Calculated properties

compound  system  functional  remark  result
α-quartz SiO2(10-10) at 7.6 vicinal silanol groups/nm²  etch step (*O)3Si(OH) + H2O(g) → (*O)2Si(OH)2 + *OH (H2O breaking the Si-O back bond, with a neighbouring group of the surface as the proton's relay), 1.31 nm² supercell  transition-state theory on rev-vdW-DF2//r2SCAN+rVV10  r2SCAN+rVV10 missed its lab check on barriers  log10 of the elementary-step rate per free surface site in s⁻¹ from the gas at p = 1 Torr and T = 25 °C -28.5; log10 of the elementary-step rate per free surface site in s⁻¹ from the gas at p = 1 Torr and T = 250 °C -15.8; log10 of the elementary-step rate per free surface site in s⁻¹ from the gas at p = 1 Torr and T = 600 °C -9.0; log₁₀ of the surface reaction rate constant k (s⁻¹) from the adsorbed state at 25 °C -27.0; log₁₀ of the surface reaction rate constant k (s⁻¹) from the adsorbed state at 250 °C -10.5; log₁₀ of the surface reaction rate constant k (s⁻¹) from the adsorbed state at 600 °C -1.8
β-Si3N4(0001) with 6.0 F and 6.0 NH per nm²  etch step (*N)2SiF2 + HCl(g) → (*N)SiClF2 + *NH (HCl breaking the Si-N back bond; once the site has reacted with 1 HF; the site also has a dative bond to *NH2), 1.50 nm² cell  transition-state theory on rev-vdW-DF2//r2SCAN+rVV10  r2SCAN+rVV10 missed its lab check on barriers  log10 of the elementary-step rate per free surface site in s⁻¹ from the gas at p = 1 Torr and T = 25 °C -30.0; log10 of the elementary-step rate per free surface site in s⁻¹ from the gas at p = 1 Torr and T = 250 °C -16.4; log10 of the elementary-step rate per free surface site in s⁻¹ from the gas at p = 1 Torr and T = 600 °C -9.0; log₁₀ of the surface reaction rate constant k (s⁻¹) from the adsorbed state at 25 °C -25.4; log₁₀ of the surface reaction rate constant k (s⁻¹) from the adsorbed state at 250 °C -9.7; log₁₀ of the surface reaction rate constant k (s⁻¹) from the adsorbed state at 600 °C -1.4
bromine-passivated Si(100)-2×1 surface with one bromine atom on each dimer atom  etch step (*Si)2SiBr2 + HCl(g) → (*Si)SiBr2Cl + *SiH (HCl breaking the Si-Si back bond; once the site has reacted with 1 Br2), 1.18 nm² supercell  transition-state theory on HSE06-D3(BJ)//r2SCAN+rVV10  r2SCAN+rVV10 missed its lab check on barriers; a barrierless path may exist; a lower path may exist; includes the strain of a crowded layer; one ligand starts as a bridge to another atom  log10 of the elementary-step rate per free surface site in s⁻¹ from the gas at p = 1 Torr and T = 25 °C -29.5; log10 of the elementary-step rate per free surface site in s⁻¹ from the gas at p = 1 Torr and T = 250 °C -15.9; log10 of the elementary-step rate per free surface site in s⁻¹ from the gas at p = 1 Torr and T = 600 °C -8.5; log₁₀ of the surface reaction rate constant k (s⁻¹) from the adsorbed state at 25 °C -23.7; log₁₀ of the surface reaction rate constant k (s⁻¹) from the adsorbed state at 250 °C -8.8
Cl-covered Ge(111)  reaction GeCl2(g) + Cl* → GeCl3* (insertion in a surface bond) at a surface Ge atom, surface cell area 1.25 nm²  transition-state theory on r2SCAN+rVV10  not checked against measurements  common logarithm of the barrier-crossing frequency per free site, in s⁻¹, from the gas at 1 Torr and 300 °C -5.1; common logarithm of the barrier-crossing frequency per free site, in s⁻¹, from the gas at 1 Torr and 400 °C -4.3; common logarithm of the barrier-crossing frequency per free site, in s⁻¹, from the gas at 1 Torr and 500 °C -3.6; log10 k (s⁻¹) for barrier crossing from the adsorbed state, 300 °C 3.5; log10 k (s⁻¹) for barrier crossing from the adsorbed state, 400 °C 4.6; log10 k (s⁻¹) for barrier crossing from the adsorbed state, 500 °C 5.5
(111)B-oriented InAs with a clean 2×2 surface  reaction Al(CH3)3(g) → Al(CH3)2* + CH3* (dissociative adsorption) at two atoms of one trimer (bare As and bare As), surface cell area 1.92 nm²  transition-state theory on rev-vdW-DF2//r2SCAN+rVV10  r2SCAN+rVV10 missed its lab check on barriers  common logarithm of the barrier-crossing frequency per free site, in s⁻¹, from the gas at 1 Torr and 400 °C -5.1; common logarithm of the barrier-crossing frequency per free site, in s⁻¹, from the gas at 1 Torr and 550 °C -4.1; common logarithm of the barrier-crossing frequency per free site, in s⁻¹, from the gas at 1 Torr and 700 °C -3.4; log10 k (s⁻¹) for barrier crossing from the adsorbed state, 400 °C 3.1; log10 k (s⁻¹) for barrier crossing from the adsorbed state, 550 °C 4.8; log10 k (s⁻¹) for barrier crossing from the adsorbed state, 700 °C 6.0
monolayer-F-covered 4H-SiC(000-1), one F per top-layer C atom  etch step F(g) → F (on its neighbour Si), with the surface's C-Si parted (the first reaction of F• near the C-Si back bond of (*Si)3CF), surface unit cell of 0.98 nm²  transition-state theory on HSE06-D3(BJ)//r2SCAN+rVV10 with a CCSD(T) cluster correction  this method missed its lab check on barriers; another bond may react more easily; on the hexagonally stacked one of this polytype's two terraces; semilocal DFT tends to lower or remove radicals' barriers  log10 of the gas-surface reaction rate per open site in s⁻¹ at 1 Torr and 25 °C, gas phase as the initial state 0.6; log10 of the gas-surface reaction rate per open site in s⁻¹ at 1 Torr and 250 °C, gas phase as the initial state 2.2; log10 of the gas-surface reaction rate per open site in s⁻¹ at 1 Torr and 600 °C, gas phase as the initial state 3.1
Si0.5Ge0.5(100)-(2×1) slab with every dimer atom bonded to a single Cl  etch step Cl2(g) → Cl (held as an anion, near the surface but with no covalent bond to it) + Cl (on its neighbour Si and a further Ge), with the surface's Si-Ge parted (the first reaction of Cl2 near the Si-Si back bond of (*Ge)(*Si)SiCl2; once the site has reacted with 1 Cl2), surface unit cell of 1.22 nm²  transition-state theory on r2SCAN+rVV10  this method missed its lab check on barriers; a higher saddle may lie on the way; another bond may react more easily; includes the strain of a crowded layer; one random arrangement of the alloy  log10 of the gas-surface reaction rate per open site in s⁻¹ at 1 Torr and 25 °C, gas phase as the initial state -6.1; log10 of the gas-surface reaction rate per open site in s⁻¹ at 1 Torr and 250 °C, gas phase as the initial state -2.4; log10 of the gas-surface reaction rate per open site in s⁻¹ at 1 Torr and 600 °C, gas phase as the initial state -0.2; log10 k (k in s⁻¹) at 25 °C, starting from the adsorbed state 0.5; log10 k (k in s⁻¹) at 250 °C, starting from the adsorbed state 5.3
(0001) surface of α-Al2O3, hydroxylated with 15.3 bridging OH per nm²  reaction O-SiH2(NEt2)* + H2O → O-SiH2(OH)* + HNEt2 (co-reactant's ligand exchange; following O-H* + SiH2(NEt2)2 → O-SiH2(NEt2)* + HNEt2; the grafted Si is bonded to one O of the surface), 1.37 nm² surface cell  transition-state theory on HSE06-D3(BJ)//r2SCAN+rVV10  r2SCAN+rVV10 missed its lab check on barriers; a higher saddle may lie on the way  common logarithm of the reaction rate in s⁻¹ per open site under 1 Torr of reactant gas at 100 °C -14.7; common logarithm of the reaction rate in s⁻¹ per open site under 1 Torr of reactant gas at 200 °C -11.2; common logarithm of the reaction rate in s⁻¹ per open site under 1 Torr of reactant gas at 300 °C -8.9; common logarithm of the reaction rate in s⁻¹ per open site under 1 Torr of reactant gas at 400 °C -7.2; log10 k for the surface reaction of the adsorbed reactant (k in s⁻¹, 100 °C) -12.3; log10 k for the surface reaction of the adsorbed reactant (k in s⁻¹, 200 °C) -7.2